{"compound": "Ni4TiMg3", "space_group": "P4/mmm, #123", "system": "Fe on the Ni site (Fe_{Ni}) (9-fold site), 1 in every 16 substituted", "method": "DFT (r2SCAN)", "length of lattice vector a [Å]": 2.956, "length of lattice vector c [Å]": 12.53, "mean dopant–neighbour distance over the 9 closest atoms [Å]": 2.609, "per-atom volume change ΔV/V0 [%]": -0.624}
{"compound": "PS2", "space_group": "P-3m1, #164", "method": "r2SCAN+D3(BJ)", "density of states within about 0.4 eV of the Fermi energy [states/eV per atom]": 0.342}
{"compound": "Al2Ti", "space_group": "P2/m, #10", "method": "DFT (r2SCAN)", "density of states within about 0.4 eV of the Fermi energy [states/eV per atom]": 0.435}
{"compound": "Ga2AgNaS4", "space_group": "I-4, #82", "system": "neutral S on the Ag site (S_{Ag}), simulation box of 32 atoms", "method": "optPBE-vdW", "total magnetization of the cell [μB]": 0.999, "highest spin moment of any atom [μB]": 0.358}
{"compound": "Ni5LiCs4S8", "space_group": "P1, #1", "system": "middle pair", "method": "hybrid DFT (HSE06)", "computed energy separation between the highest filled and lowest empty states [eV]": 1.375, "total magnetization of the cell [μB]": 2, "highest spin moment of any atom [μB]": 0.904}
{"compound": "PtCoRuV", "space_group": "Pmmm, #47", "system": "neutral Pt vacancy (Vac_{Pt}), pure-element reservoirs, 32-atom supercell", "method": "hybrid DFT (HSE06)", "remark": "doubtful: it includes the strain energy of another functional's geometry", "defect formation energy [eV]": 3.9}
{"compound": "NbRh", "space_group": "P2/m", "system": "(001) surface, 4.5 Å film", "method": "hybrid DFT (HSE06)", "computed electronic band gap [eV]": 0.0, "measured": "bulk NbRh (L1_0, P4/mmm): band gap 0 eV (a metal, no gap)"}
{"compound": "BiHgBaNa", "space_group": "F-43m, #216", "method": "DFT (PBEsol)", "polycrystalline shear modulus in the Voigt-Reuss-Hill approximation [GPa]": 11.84, "aggregate Young's modulus Y (VRH) [GPa]": 31.09, "c11 [GPa]": 46.33, "c12 [GPa]": 18.25, "c44 [GPa]": 10.57}
{"compound": "Ni9ScGe2", "space_group": "P4/mmm, #123", "method": "DFT-LDA", "density of states within about 0.4 eV of the Fermi energy [states/eV per atom]": 0.808}
{"compound": "IrK2O4 (001) surface", "space_group": "C2/m, #12", "system": "11.6 Å slab", "method": "BEEF-vdW", "remark": "doubtful: it includes the strain energy of another functional's geometry", "surface energy per unit area [J m⁻²]": 0.4}
{"compound": "VZr2Se6", "space_group": "C2/m, #12", "method": "DFT-LDA", "magnetic moment per atom [μB/atom]": 0.1}
{"compound": "PtHf10Sb5", "space_group": "C2, #5", "system": "neutral H interstitial (H_{i}), pure-element reservoirs, 32-atom supercell", "method": "PET-OMat-S (machine-learned potential)", "defect formation energy [eV]": -0.7}